Calculated properties

DFT (r2SCAN) run on Lu2RhCuGe4 (Amm2, #38), uniaxial strain ∥ [010]: -3%, transverse dimensions constant finished: mean distance to the nearest neighbour = 2.515 Å, shortest distance from Lu to its first shell of neighbours = 2.977 Å, longest distance from Lu to its first shell of neighbours = 3.450 Å
rev-vdW-DF2 run on Ag2MoTe4 (I-42m, #121) finished: mean distance to the nearest neighbour = 2.655 Å, lattice constant a = 6.112 Å, lattice constant c = 11.47 Å, mean distance from the Ag site to its 6 nearest neighbours = 2.854 Å
HSE06+D3 run on tetradymite-type Bi2Te2Se (R-3m), +4.5% uniaxial strain along [11-20], other dimensions held finished: mean distance to the nearest neighbour = 3.045 Å, shortest distance from Se to its first shell of neighbours = 3.092 Å, longest distance from Se to its first shell of neighbours = 3.129 Å
DFT (r2SCAN) run on ScTaCo (P4/nbm), on the lattice of TaNbCo finished: mean distance to the nearest neighbour = 2.532 Å, mean distance from the Sc site to its 15 nearest neighbours = 3.006 Å
DFT (r2SCAN) run on Au2CdSnS4 (Pmn2_1, #31), lattice parameters set to Au2CdGeS4 values finished: mean distance to the nearest neighbour = 2.381 Å, mean distance from the Sn site to its 4 nearest neighbours = 2.412 Å
DFT (PBEsol) run on PrRuSi (P4/nmm, #129), lattice parameters set to PrNiSi values finished: mean distance to the nearest neighbour = 2.585 Å, mean distance from the Ru site to its 4 nearest neighbours = 2.377 Å
r²SCAN+D3(BJ) run on WSSe (Pm, #6), uniaxial strain ∥ [001]: +2.25%, transverse dimensions constant finished: mean distance to the nearest neighbour = 2.447 Å, shortest distance from S to its first shell of neighbours = 2.399 Å, longest distance from S to its first shell of neighbours = 2.420 Å
DFT (PBEsol) run on BaHfP2 (P4/nmm, #129), lattice parameters set to BaTiP2 values finished: mean distance to the nearest neighbour = 2.544 Å, mean distance from the Hf site to its 5 nearest neighbours = 2.446 Å
HSE06+D3 run on CTe2 (Pbcn), +2.4% biaxial strain in the (001) plane, other dimensions held finished: mean distance to the nearest neighbour = 1.896 Å, shortest distance from Te to its first shell of neighbours = 1.896 Å, longest distance from Te to its first shell of neighbours = 1.896 Å
DFT (PBEsol) run on Mn2Ru2PtNi3 (C2/m), on the lattice of Mn2Fe2PtNi3 finished: mean distance to the nearest neighbour = 2.534 Å, mean distance from the Ru site to its 12 nearest neighbours = 2.543 Å
DFT (PBEsol) run on Pt2Cu4Al (C2/m), on the lattice of Co2Cu4Al finished: mean distance to the nearest neighbour = 2.411 Å, mean distance from the Pt site to its 12 nearest neighbours = 2.560 Å
DFT (r2SCAN) run on Ti3Ni3Ge2Si (Imm2, #44), lattice parameters set to Ti3Pt3Ge2Si values finished: mean distance to the nearest neighbour = 2.527 Å, mean distance from the Ni site to its 8 nearest neighbours = 2.565 Å